{"compound": "TiN", "space_group": "Pm-3m", "method": "r²SCAN", "remark": "doubtful: two programs disagree under PBEsol", "electronic DOS in a window of about ±0.2 eV centered on the Fermi energy [states/eV per atom]": 0.514}
{"compound": "Si2CGe", "space_group": "P6_3mc", "system": "-2.25% biaxial strain parallel to (0001)", "method": "GFN1-xTB (tight binding)", "electronic DOS in a window of about ±0.2 eV centered on the Fermi energy [states/eV per atom]": 0.092, "E_strained − E_unstrained [meV/atom]": 12.61, "average in-plane stress (σxx + σyy)/2 (tensile > 0) [GPa]": -5.394}
{"compound": "MgCo3C", "space_group": "Pm-3m", "system": "same cell size and shape as Co3ZnC", "method": "TASK", "electronic DOS in a window of about ±0.2 eV centered on the Fermi energy [states/eV per atom]": 0.441, "near-EF spin polarization [%]": -58.90, "maximum site-projected spin moment [μB]": 0.435}
{"compound": "ZnFeSb", "space_group": "P4/nmm", "system": "on the lattice of CuFeSb", "method": "LDA", "electronic DOS in a window of about ±0.2 eV centered on the Fermi energy [states/eV per atom]": 1.204, "near-EF spin polarization [%]": -48.16, "maximum site-projected spin moment [μB]": 1.867}
{"compound": "NiPd2RuGe2", "space_group": "P-4m2", "system": "under uniaxial strain of +0.5% in the [001] direction", "method": "GGA-PBEsol", "electronic DOS in a window of about ±0.2 eV centered on the Fermi energy [states/eV per atom]": 0.788, "E_strained − E_unstrained [meV/atom]": 0.188, "tension-positive uniaxial stress [GPa]": 0.800}
{"compound": "Al5Rh4Nb", "space_group": "P4/mmm", "system": "same cell size and shape as NbNi4Al5", "method": "SCAN", "electronic DOS in a window of about ±0.2 eV centered on the Fermi energy [states/eV per atom]": 0.254}
{"compound": "Sn2PtBaSi", "space_group": "I4mm", "method": "HSE", "electronic DOS in a window of about ±0.2 eV centered on the Fermi energy [states/eV per atom]": 0.253}
{"compound": "Ir6WZr", "space_group": "P4/mmm", "system": "same cell size and shape as TaWIr6", "method": "WC", "electronic DOS in a window of about ±0.2 eV centered on the Fermi energy [states/eV per atom]": 0.382}
{"compound": "Au5Hf", "space_group": "P-62m", "method": "HSE", "electronic DOS in a window of about ±0.2 eV centered on the Fermi energy [states/eV per atom]": 0.440}
{"compound": "ZrVPb", "space_group": "I4/mmm", "system": "on the lattice of ZrVSb", "method": "GGA-PBEsol", "electronic DOS in a window of about ±0.2 eV centered on the Fermi energy [states/eV per atom]": 0.692}
{"compound": "Heusler Co2TiGe", "system": "-1% biaxial strain parallel to (110)", "method": "r²SCAN", "electronic DOS in a window of about ±0.2 eV centered on the Fermi energy [states/eV per atom]": 0.206, "mean magnitude of the group velocity on the Fermi surface [10⁵ m/s]": 4.291, "near-EF spin polarization [%]": 99.94, "maximum site-projected spin moment [μB]": 1.176, "E_strained − E_unstrained [meV/atom]": 3.084, "average in-plane stress (σxx + σyy)/2 (tensile > 0) [GPa]": -4.115}
{"compound": "Ga2Sc6N", "space_group": "Fm-3m", "system": "+1% biaxial strain parallel to (001)", "method": "LDA (VWN)", "electronic DOS in a window of about ±0.2 eV centered on the Fermi energy [states/eV per atom]": 0.864}
{"compound": "MoW2C2Si", "space_group": "Amm2", "method": "GGA-PBEsol", "electronic DOS in a window of about ±0.2 eV centered on the Fermi energy [states/eV per atom]": 0.425, "isotropic shear modulus μ (Hill approximation) [GPa]": 123.3, "Hill Young's modulus EH [GPa]": 324.5, "Drude ħω_p (rms average over x, y and z) [eV]": 3.616, "ρ0λ averaged over transport directions [10⁻¹⁶ Ω m²]": 15.52, "ν_VRH": 0.316}
{"compound": "AlHf2SiGe", "space_group": "Imm2", "method": "BLYP", "electronic DOS in a window of about ±0.2 eV centered on the Fermi energy [states/eV per atom]": 0.431}
{"compound": "In4NAs3", "space_group": "Amm2", "system": "same cell size and shape as In4NP3", "method": "GGA-PBEsol", "electronic DOS in a window of about ±0.2 eV centered on the Fermi energy [states/eV per atom]": 0.158}
{"compound": "YCuNiP2", "space_group": "I-4m2", "method": "rMS-RPBEl", "electronic DOS in a window of about ±0.2 eV centered on the Fermi energy [states/eV per atom]": 0.477}
{"compound": "Cr3Ta4", "space_group": "P6/mmm", "method": "LDA", "electronic DOS in a window of about ±0.2 eV centered on the Fermi energy [states/eV per atom]": 0.805}
{"compound": "AuNbZr2", "space_group": "P4/mmm", "method": "r²SCAN", "electronic DOS in a window of about ±0.2 eV centered on the Fermi energy [states/eV per atom]": 0.973, "mean magnitude of the group velocity on the Fermi surface [10⁵ m/s]": 3.927, "Drude ħω_p (rms average over x, y and z) [eV]": 5.159, "Drude plasma frequency for light polarized in the basal plane [eV]": 5.375, "c-axis unscreened plasma energy [eV]": 4.695, "ρ0λ averaged over transport directions [10⁻¹⁶ Ω m²]": 8.816}
{"compound": "AgPt5", "space_group": "P4/mmm", "system": "on the lattice of AgAl5", "method": "GGA-PBEsol", "electronic DOS in a window of about ±0.2 eV centered on the Fermi energy [states/eV per atom]": 1.468, "Drude ħω_p (rms average over x, y and z) [eV]": 5.258, "Drude plasma frequency for light polarized in the basal plane [eV]": 5.765, "c-axis unscreened plasma energy [eV]": 4.058, "ρ0λ averaged over transport directions [10⁻¹⁶ Ω m²]": 7.456, "resistivity–mean free path product in the basal plane [10⁻¹⁶ Ω m²]": 5.919}
{"compound": "GaAuTi4C2", "space_group": "P-6m2", "method": "AM05", "remark": "doubtful: the average over energy may be far from the value at the Fermi level itself, and can even change the other way", "electronic DOS in a window of about ±0.2 eV centered on the Fermi energy [states/eV per atom]": 0.629}
{"compound": "Sc3Si", "space_group": "Pm-3m", "system": "same cell size and shape as Sc3Ga", "method": "TPSS", "electronic DOS in a window of about ±0.2 eV centered on the Fermi energy [states/eV per atom]": 1.759, "mean magnitude of the group velocity on the Fermi surface [10⁵ m/s]": 2.129}
{"compound": "Sn2Pb2MgSe5", "space_group": "R3m", "system": "same cell size and shape as MgCd2Sn2Se5", "method": "HSE", "electronic DOS in a window of about ±0.2 eV centered on the Fermi energy [states/eV per atom]": 0.018}
{"compound": "GaNi2Ag", "space_group": "P4/mmm", "method": "HSE", "electronic DOS in a window of about ±0.2 eV centered on the Fermi energy [states/eV per atom]": 0.205}
{"compound": "Al4MoTi3", "space_group": "C2", "method": "BEEF-vdW", "electronic DOS in a window of about ±0.2 eV centered on the Fermi energy [states/eV per atom]": 0.880}
{"compound": "double perovskite ReMgBa2O6", "method": "GGA-PBEsol", "electronic DOS in a window of about ±0.2 eV centered on the Fermi energy [states/eV per atom]": 0.479, "near-EF spin polarization [%]": 36.79, "maximum site-projected spin moment [μB]": 0.409}
{"compound": "MgTaSb", "space_group": "P4/nmm", "system": "on the lattice of MgHfSb", "method": "WC", "electronic DOS in a window of about ±0.2 eV centered on the Fermi energy [states/eV per atom]": 0.821}
{"compound": "Ni2PtPd", "space_group": "P4/mmm", "system": "same cell size and shape as FePtNi2", "method": "LDA", "electronic DOS in a window of about ±0.2 eV centered on the Fermi energy [states/eV per atom]": 1.837, "mean magnitude of the group velocity on the Fermi surface [10⁵ m/s]": 2.501, "near-EF spin polarization [%]": -20.71, "maximum site-projected spin moment [μB]": 0.316}
{"compound": "Mo2TiSiC4", "space_group": "P3m1", "method": "TM", "electronic DOS in a window of about ±0.2 eV centered on the Fermi energy [states/eV per atom]": 0.464}
{"compound": "VTi2Si2Ge", "space_group": "Cmmm", "method": "GGA-PBEsol", "electronic DOS in a window of about ±0.2 eV centered on the Fermi energy [states/eV per atom]": 0.602, "isotropic shear modulus μ (Hill approximation) [GPa]": 51.49, "Hill Young's modulus EH [GPa]": 138.4, "Drude ħω_p (rms average over x, y and z) [eV]": 4.306, "ρ0λ averaged over transport directions [10⁻¹⁶ Ω m²]": 11.67, "ν_VRH": 0.344}
{"compound": "NiCo2Ta", "space_group": "P4/mmm", "system": "same cell size and shape as TaRh2Ni", "method": "LDA (VWN)", "electronic DOS in a window of about ±0.2 eV centered on the Fermi energy [states/eV per atom]": 0.787, "mean magnitude of the group velocity on the Fermi surface [10⁵ m/s]": 1.964, "near-EF spin polarization [%]": -65.41, "maximum site-projected spin moment [μB]": 0.464}
{"compound": "IrTi", "space_group": "Cmcm", "method": "HISS", "electronic DOS in a window of about ±0.2 eV centered on the Fermi energy [states/eV per atom]": 0.242, "relative energy E_rel (reference: Cmmm structure) [meV/atom]": 15.64}
{"compound": "PtTa", "space_group": "P4/mmm", "method": "HISS", "electronic DOS in a window of about ±0.2 eV centered on the Fermi energy [states/eV per atom]": 0.347, "mean magnitude of the group velocity on the Fermi surface [10⁵ m/s]": 8.531, "isotropic shear modulus μ (Hill approximation) [GPa]": 144.6, "Hill Young's modulus EH [GPa]": 370.5, "second-order elastic constant C11 [GPa]": 565.5, "second-order elastic constant C12 [GPa]": 98.51}